r2SCAN+U, with HSE06's ε∞ run on FeSbO4 (space group No. 65) finished: static dielectric constant = 14.8
HSE06 run on Be2TeSe (space group Pna21) finished: formation energy = -0.69 eV per atom
r2SCAN run on SrLa4Pb2GeBi (space group C2/m), (31-1) surface finished: work function = 3.21 eV
a fit to the RPA's screening (on r2SCAN's bands) run on AgNbO3 (space group No. 161) finished: inverse range of the screening = 1.46 Å⁻¹
r2SCAN run on Ba3Hf3Si2O13 (space group P-62m) finished: electrons' distance to the next band at their edge = 0.27 eV, holes' least distance to the next band, among the states near their edge = 0.00 eV, hole mass in the lightest direction = 3.47 mₑ, hole mass in the heaviest direction = 29.05 mₑ, distance from the holes' edge to the other spin's = 0.00 eV, holes' distance to the next band at their edge = 0.08 eV
r2SCAN+rVV10 run on YInTe4 (space group No. 140), (001) surface (remark: may be polar) finished: surface energy = 0.39 J/m²
r2SCAN run on MgNbB4 (space group No. 47) finished: formation energy = -0.53 eV per atom
derived from displacements and Berry phases for the dielectric response (r2SCAN+U) run on MnTi2O5 (space group No. 63) finished: lowest polar vibration = 217 cm⁻¹
r2SCAN run on La2YGa2Al3O12 (space group I41/acd) finished: density = 5.48 g/cm³, energy above competing phases = 42 meV/atom, cohesive energy = 6.34 eV/atom
r2SCAN run on Cu6Zn6Ge (space group No. 139), (110) surface finished: work function = 4.72 eV
r2SCAN+U run on Cu2CdO4 (space group P2/c) finished: bulk modulus = 80 GPa
r2SCAN+rVV10 run on Be2(NH3)B2N2F4 (space group No. 143) finished: magnetic moment = 0.00 μB per atom
LDA run on AgAuInSb (space group No. 156) finished: formation energy = -0.11 eV per atom
r2SCAN run on YMo(BO3)2 (space group R-3) finished: density = 4.59 g/cm³, cohesive energy = 6.67 eV/atom
PBEsol run on LiAuGe (space group No. 194) finished: shear modulus = 25 GPa, Young's modulus = 67 GPa
HSE06 run on La2GaAlO6 (space group P21/c) finished: magnetic moment = 0.00 μB per atom